{"compound": "Σ17 (410)[001] symmetric tilt grain boundary in fcc Cu", "system": "boundary-normal tension at 0 K under lateral constraint, 54-site bicrystal (narrowest 3.6 Å across), GB-to-GB distance 12 Å, 450 eV cutoff energy, strain relative to the clean cell's length", "method": "r2SCAN", "most-stretched Cu–Cu bond length at 0% strain [Å]": 2.98, "largest void radius r_void to the nearest atomic center at ε = 0% [Å]": 2.0}